vdW-DF2 gives ordered Hf0.25Ti0.75Si [Pmmm, orthorhombic] ((001) in-plane biaxial strain of +4.5%, no out-of-plane cell relaxation) a density of states within about 0.2 eV of the Fermi energy of 0.598 states/eV per atom.

r2SCAN predicts that Ta3Ge2Si4 [Fmm2, orthorhombic] (in the W3Ge2Si4 lattice) has a density of states within about 0.2 eV of the Fermi energy of 0.245 states/eV per atom.

PBE predicts that Pt3Cd3Ge2 [Pmm2, orthorhombic] (remark: doubtful) has a density of states within about 0.2 eV of the Fermi energy of 0.306 states/eV per atom.

PBE+D3(BJ) gives BiSe [Fm-3m, cubic] a density of states within about 0.2 eV of the Fermi energy of 0.728 states/eV per atom, a mean carrier speed at the Fermi energy of 9.801 10⁵ m/s and an energy relative to the P-3m1 phase of 141.6 meV per atom.

r2SCAN+D3(BJ)-ATM predicts that TaZrCN [P3m1, trigonal] ([1-100] axis strained by +2.4%, remaining dimensions unchanged) has a density of states within about 0.2 eV of the Fermi energy of 0.689 states/eV per atom, a mean carrier speed at the Fermi energy of 2.902 10⁵ m/s, an E(ε) − E(0) of 9.826 meV per atom and a uniaxial stress (tension positive) of 10.99 GPa.

PBE+D3(BJ) predicts that Cu2OSe [P-4m2, tetragonal] has a density of states within about 0.2 eV of the Fermi energy of 0.442 states/eV per atom and a mean carrier speed at the Fermi energy of 4.593 10⁵ m/s.

PBEsol gives ε-Ti2N [P42/mnm] (+1.5% uniaxial strain along [100]) a density of states within about 0.2 eV of the Fermi energy of 0.493 states/eV per atom.

PBE+D3(BJ) gives LuAsSe2Te2 [P-6m2, hexagonal] (in the ScAsSe2Te2 lattice) (remark: doubtful) a density of states within about 0.2 eV of the Fermi energy of 0.719 states/eV per atom.

LDA gives a freestanding sheet of SnSSe (in the WSSe lattice) a density of states within about 0.2 eV of the Fermi energy of 0.587 states/eV per atom.

PBE predicts that TiTaNb2Co4 [Amm2, orthorhombic] ([001] axis strained by +1.6%, remaining dimensions unchanged) has a density of states within about 0.2 eV of the Fermi energy of 0.948 states/eV per atom.

AM05 predicts that TiTaSi2 [Pmm2, orthorhombic] has a density of states within about 0.2 eV of the Fermi energy of 0.546 states/eV per atom and a mean carrier speed at the Fermi energy of 4.992 10⁵ m/s.

rVV10 gives Sn2Ge3C3 [P3m1] a density of states within about 0.2 eV of the Fermi energy of 0.135 states/eV per atom.

LDA gives Hf2Ir3Pt3B2 [P4mm] a density of states within about 0.2 eV of the Fermi energy of 0.388 states/eV per atom.

PBE predicts that Pb2AuTaO6 [Fm-3m, cubic] has a density of states within about 0.2 eV of the Fermi energy of 0.268 states/eV per atom.

r2SCAN predicts that TaP [P-6m2, hexagonal] (ε_biax = -2.25% in the (11-20) plane) has a density of states within about 0.2 eV of the Fermi energy of 0.145 states/eV per atom, an E(ε) − E(0) of 21.49 meV per atom and a half-trace of the in-plane stress tensor (compression negative) of -9.363 GPa.

LDA predicts that rock salt SnP has a density of states within about 0.2 eV of the Fermi energy of 0.298 states/eV per atom and a mean carrier speed at the Fermi energy of 14.77 10⁵ m/s.